Simulation summary

| Formula | System | Theory | Hirshfeld charge q(Ba) [e] | Hirshfeld charge q(O) [e] | Integrated spin density on the Ba atom (Hirshfeld partitioning) | Integrated spin density on the O atom (Hirshfeld partitioning) |
|---|---|---|---|---|---|---|
| gaseous BaO⁺ | doublet, cation of: barium monoxide | ωB97X-D3(BJ) | 1.38 | -0.38 | 0.14 | 0.86 |